Calculated properties

| Formula | Case | Method | Remark | Impurity-induced excess boundary resistance (resistance × area) [fΩ m²] | Area-normalized resistance [fΩ m²] | Average electron reflection coefficient, incident from the (1 -4 0) grain [%] | Average electron reflection coefficient, incident from the (-10 -2 7) grain [%] | Area-normalized Landauer conductance [×10¹⁵ S/m²] |
|---|---|---|---|---|---|---|---|---|
| interstitial C at the asymmetric 48.9° grain boundary (1 -4 0)/(-10 -2 7) (Σ51) in bcc Mo | site ranked 90 of 123 from the most stable by a learned potential, 0.81 solute atoms per nm² | LAK + Landauer transport | the same calculation in r2SCAN missed its lab check on pure metals' clean boundaries | 0.016 | 1.08 | 56.9 | 54.8 | 0.5159 |